DFT results

Re incorporated on the Y sublattice in rhombohedral yttrium oxyfluoride was studied in DFT (r2SCAN), where its minimum Re–O interatomic distance in charge state -4 equals 2.13 Å and its rhenium displacement from the lattice site in the -4 charge state equals 1.28 Å.

Re incorporated on the Zn sublattice in MgO2Zn [Pmc21] (alloy with an ordered atomic arrangement) was studied in DFT (r2SCAN) (remark: this charge state isn't settled), where its minimum Re–O interatomic distance in charge state +1 equals 1.91 Å and its rhenium displacement from the lattice site in the +1 charge state equals 0.44 Å.

Within DFT (r2SCAN), Re incorporated on the Ti sublattice in macedonite (lead titanate) is found to have a minimum Re–O interatomic distance in charge state +3 of 1.74 Å, a rhenium displacement from the lattice site in the +3 charge state of 0.23 Å, a minimum Re–O interatomic distance in charge state +2 of 1.72 Å, a rhenium displacement from the lattice site in the +2 charge state of 0.21 Å, a minimum Re–O interatomic distance in charge state +1 of 1.81 Å and a rhenium displacement from the lattice site in the +1 charge state of 0.25 Å.

Within DD-RSH-CAM, Re incorporated on the Al sublattice in YAG (YAG) [Ia-3d] (site 16a, first coordination shell 6 × O, average site–O distance 1.92 Å) is found to have a minimum Re–O interatomic distance in charge state +4 of 1.84 Å, a rhenium displacement from the lattice site in the +4 charge state of 0.00 Å, a minimum Re–O interatomic distance in charge state +3 of 1.88 Å, a rhenium displacement from the lattice site in the +3 charge state of 0.00 Å, a minimum Re–O interatomic distance in charge state +2 of 1.91 Å and a rhenium displacement from the lattice site in the +2 charge state of 0.00 Å.